1. F at the S site of monolayer SnS in its puckered, phosphorene-type phase (free-standing): HSE06 (remark: one charge is never the lowest in HSE06 (negative U); such values missed their lab check) (+/0) level relative to the valence band maximum 1.69 eV, (+/0) level's depth below the conduction band minimum 0.55 eV, (+1/0) charge transition level relative to the vacuum level -3.53 eV, (0/-) level relative to the valence band maximum 1.47 eV, (0/-) level's depth below the conduction band minimum 0.76 eV, (0/-1) charge transition level relative to the vacuum level -3.74 eV
2. monoclinic gallium sesquioxide, Se at the O position (SeO), O sublattice position coordinated by 3 Ga atoms, mean separation 1.91 Å, total spin magnetization 0 μB (charge state +2), 1 μB (charge state +1): HISS (remark: a lower electronic state was found; one charge is never the lowest (negative U); such values missed their lab check) energy released on relaxing charge state +2 from the equilibrium geometry of charge state +1 to its own 2.77 eV, energy released on relaxing charge state +1 from the equilibrium geometry of charge state +2 to its own 2.51 eV
3. amorphous In-Ga-O with In:Ga = 1:1, In atom (bonded to 4 O and 1 H; to 5 O without the defect; 2.10 Å from the defect) at an O vacancy holding one H (charge +1; as H on metal; the missing O was bonded to 3 In and 1 Ga; nearest metals In at 2.0 Å, In at 2.1 Å, Ga at 2.4 Å, In at 2.6 Å and In at 3.8 Å): r²SCAN (remark: not checked against measurements; a learned potential made the glass; without the cell's charged background, about 0.2 eV higher per unit of positive charge; with the core hole its sign may differ) ΔEB(In 1s, initial state) with respect to the pristine-film In average 0.53 eV, initial-state In 1s core-level shift (CLS) from the same atom's binding energy in the pristine structure 0.44 eV
4. amorphous In-Ga-Zn oxide (In:Ga:Zn = 4:2:3), metal with a share of the trapped electrons at an O vacancy (charge 0): LAK on r2SCAN geometries (remark: such values missed their lab check, which had only other elements; a learned potential made the glass; some sites may ionize in a larger cell; some sites include a lasting rearrangement of the glass) ¹¹⁵In NMR quadrupolar coupling magnitude abs(C_Q), averaged over 24 In sites 237 MHz, smallest ¹¹⁵In NMR quadrupolar coupling magnitude C_Q among 24 sites where the atom in question is indium 88 MHz, unsigned quadrupolar coupling C_Q of the ¹¹⁵In nucleus, greatest value among 24 sites where the species is In 460 MHz, site-to-site variation in the absolute ¹¹⁵In quadrupole coupling constant C_Q (1σ, 24 indium sites) 93 MHz, average absolute ¹¹⁵In quadrupole coupling constant C_Q for the 4 sites where In is bonded to 3 O 319 MHz, average absolute ¹¹⁵In quadrupole coupling constant C_Q for the 13 sites where In is bonded to 4 O 246 MHz
5. intermediate in the gas-phase formation of Rh(CH3)4F2 and Al(CH3)2F from Rh(CH3)3F3 and Al(CH3)3 via ligand exchange, doublet, whose only reacting bonds are the old Al-C and the new Al-F, off the path: ωB97M-V//ωB97X-D3(BJ) (remark: not checked against measurements; a species has a lower, rearranged form) 298 K enthalpy referenced to the isolated reactants -266.7 kJ/mol
6. acac adsorbed on Ir(100), acac: acetylacetonate: rev-vdW-DF2 nearest surface Ir distance from adsorbate C 2.16 Å, nearest surface Ir distance from adsorbate O 2.00 Å, length of the longest C-C bond within the adsorbed species 1.51 Å, C–O bond length in the adsorbate 1.35 Å
7. loss of one I atom from adsorbed SiICH3 to the Mo(110) surface, leaving SiCH3* and I*: harmonic transition-state theory on RPBE//rev-vdW-DF2 (remark: no saddle, as the path falls straight to the products; a reactant or product has no intact minimum) log10 of the reverse reaction rate per site in s⁻¹ at unit coverages and 300 °C -8.8
8. zinc monosulfide [F-43m], Li on Zn's site at the intrinsic stacking fault on (111), charge state -1: r²SCAN (remark: not checked against measurements) dopant segregation energy at the site closest to the fault plane, taken from the side of the polar fault with the lower dopant energy, negative values meaning segregation is favored 0.005 eV, minimum segregation energy over sites near the planar fault, for the side of the polar fault on which the defect has the lower energy, negative if bound to the fault -0.004 eV
9. F interstitial in amorphous In-Ga-Zn-O (In:Ga:Zn = 1:4:1), site where it relaxes to a fluoride ion in the -1 charge state, F coordinated to two Ga (1.94, 2.19 Å) and one In (2.22 Å), Fermi level at the CBM, referenced to ½F2: HSE06 (relaxed in HSE06) (remark: a learned potential made the glass; not checked against measurements; one site in one model; includes a lasting rearrangement of the glass) defect formation energy, q = -1 -3.13 eV
10. initial intermediate of Ga-P bond oxidation by H2O2 in the GaP cluster Ga(OH)2(H2O)-PH2 in water, 1 further explicit water, etchant at 1 mol/L, multistep oxidation; at this point: with the bond whole and a new group other than water on the metal: ωB97M-V/SMD//B3LYP-D4 bond order (Wiberg) of the Ga–P linkage to the departing fragment 0.96, IAO-derived charge of the gallium center 1.11 e, intrinsic atomic orbital (IAO) charge of the departing phosphorus -0.20 e
11. hafnium(IV) oxide [Pca21], Ce at the Hf position (CeHf): HSE06 (remark: a further charge may be stable; not checked against measurements) highest stable charge state 0.00 e
12. tungsten silicide [I4/mmm], Re diffusion via vacancies, at a W lattice site with a paired W vacancy, rich limits bounded by the pure elements or by spontaneously forming vacancies, no competing compounds included: r²SCAN (remark: this method missed its lab check; may not be converged with the cell's size; a structure wasn't relaxed in its final electronic state; an upper bound; diffusion in real samples may be far faster) activation energy for diffusion including vacancy formation in the tungsten-rich limit 10.24 eV, activation energy for diffusion including vacancy formation in the silicon-rich limit 9.31 eV